DFT results

* potassium scandium zirconium telluride K₃Sc₃ZrTe₈ (R-3m, #166): r2SCAN+rVV10 mean Bader charge (K) 0.79 e, mean Bader charge (Sc) 1.71 e, mean Bader charge (Zr) 1.86 e, mean Bader charge (Te) -1.17 e
* BaGa₂SiO₆ (C2/c, #15): r²SCAN mean Bader charge (Ba) 1.65 e, mean Bader charge (Ga) 1.97 e, mean Bader charge (Si) 3.33 e, mean Bader charge (O) -1.49 e
* rubidium silver gallium chloride RbAgGa₂Cl₈ (P-3, #147): r2SCAN+rVV10 mean Bader charge (Rb) 0.89 e, mean Bader charge (Ag) 0.65 e, mean Bader charge (Ga) 1.64 e, mean Bader charge (Cl) -0.60 e
* La-Co-Ga compound LaCoGa₂ (Cmcm, #63): r²SCAN mean Bader charge (La) 1.30 e, mean Bader charge (Co) -0.71 e, mean Bader charge (Ga) -0.30 e
* TlMgAsI₆ (P312, #149): r2SCAN+rVV10 mean Bader charge (Tl) 0.61 e, mean Bader charge (Mg) 1.68 e, mean Bader charge (As) 0.67 e, mean Bader charge (I) -0.49 e
* palladium rhodium telluride Pd₂RhTe₆ (C2/m, #12): r2SCAN+rVV10 mean Bader charge (Pd) -0.17 e, mean Bader charge (Rh) -0.18 e, mean Bader charge (Te) 0.08 e
* Co-Pd-Cu compound CoPd₃Cu₂ (P4/mmm, #123): r²SCAN mean Bader charge (Co) 0.48 e, mean Bader charge (Pd) -0.32 e, mean Bader charge (Cu) 0.23 e
* Sr-Ca-Pt-Zn compound Sr₂CaPt₄Zn₃ (P-4m2, #115): r²SCAN mean Bader charge (Sr) 1.43 e, mean Bader charge (Ca) 1.30 e, mean Bader charge (Pt) -1.20 e, mean Bader charge (Zn) 0.21 e
* vanadium germanide V₅Ge (Cmmm, #65): r²SCAN mean Bader charge (V) 0.25 e, mean Bader charge (Ge) -1.26 e
* RbLiBe2Cl6 (R-3): r2SCAN+rVV10 mean Bader charge (Rb) 0.88 e, mean Bader charge (Li) 0.92 e, mean Bader charge (Be) 1.72 e, mean Bader charge (Cl) -0.87 e
* strontium chromate(VI) (SrCrO₄) (Cmcm, #63): r²SCAN mean Bader charge (Sr) 1.70 e, mean Bader charge (Cr) 2.19 e, mean Bader charge (O) -0.97 e
* Cs₅TaO₄Cl₂ (Amm2, #38): r2SCAN+rVV10 mean Bader charge (Cs) 0.85 e, mean Bader charge (Ta) 2.73 e, mean Bader charge (O) -1.32 e, mean Bader charge (Cl) -0.84 e
* PdSb₂O₄ (P4/ncc, #130): r²SCAN mean Bader charge (Pd) 0.90 e, mean Bader charge (Sb) 1.93 e, mean Bader charge (O) -1.19 e
* Li-Hg-Sn compound Li₆HgSn (R-3m, #166): r²SCAN mean Bader charge (Li) 0.85 e, mean Bader charge (Hg) -2.22 e, mean Bader charge (Sn) -2.86 e
* C₅H₆NO₃P (Pna2₁, #33): r2SCAN+rVV10 mean Bader charge (C) 0.09 e, mean Bader charge (H) 0.30 e, mean Bader charge (P) 3.70 e, mean Bader charge (O) -1.51 e, mean Bader charge (N) -1.39 e
* YIn3Br6 (P21/c): r2SCAN+rVV10 mean Bader charge (Y) 2.08 e, mean Bader charge (In) 0.75 e, mean Bader charge (Br) -0.72 e
* nickel iridium antimonide Ni₂IrSb₆ (P-31m, #162): r²SCAN mean Bader charge (Ni) -0.37 e, mean Bader charge (Ir) -0.85 e, mean Bader charge (Sb) 0.26 e
* K3LaCe2Se6 (C2/m): r2SCAN+rVV10 mean Bader charge (K) 0.80 e, mean Bader charge (La) 1.85 e, mean Bader charge (Ce) 1.82 e, mean Bader charge (Se) -1.32 e
* Mn-Ni-Zn compound MnNiZn₂ (Fm-3m, #225): r²SCAN mean Bader charge (Mn) 0.53 e, mean Bader charge (Ni) -0.41 e, mean Bader charge (Zn) -0.06 e
* barium bismuth selenide Ba₄Bi₆Se₁₃ (P2₁/m, #11): r2SCAN+rVV10 mean Bader charge (Ba) 1.45 e, mean Bader charge (Bi) 1.14 e, mean Bader charge (Se) -0.97 e
* potassium tungsten oxide K₄WO₅ (P-1, #2): r²SCAN mean Bader charge (K) 0.84 e, mean Bader charge (W) 2.96 e, mean Bader charge (O) -1.26 e
* Nb2FeRh5 (Pbam): r²SCAN mean Bader charge (Nb) 1.43 e, mean Bader charge (Fe) 0.33 e, mean Bader charge (Rh) -0.64 e
* KAm2F8 (C2/m): r²SCAN mean Bader charge (K) 0.92 e, mean Bader charge (Am) 2.56 e, mean Bader charge (F) -0.75 e
* C₉H₁₄N₂O₇ (P2₁, #4): r2SCAN+rVV10 mean Bader charge (C) 0.68 e, mean Bader charge (H) 0.35 e, mean Bader charge (O) -1.20 e, mean Bader charge (N) -1.32 e